Task: estimate the GGA-PBE result for the lithium manganese hydride Li2MnH5 (space group Cmcm).
Answer: energy of formation -0.21 eV/atom

Q: What does r²SCAN give for cubic La$_3$Tl (space group Pm-3m) (remark: the magnetic order is undecided)?
A: The largest atomic moment is 0.23 μB, the magnetisation is 0.09 T, the size of the spin polarisation at Fermi level is 17 % and the lead of parallel spins over the best other order is 3 meV per magnetic atom.

Q: What does r2SCANh give for orthorhombic Hf$_4$Sb$_2$O$_{13}$ (space group Ima2)?
A: The energy of formation is -2.91 eV/atom.

Task: estimate the r2SCAN+rVV10 result for tetragonal SrPd$_2$Cd$_2$ (space group I4/mmm).
Answer: bulk modulus 73 GPa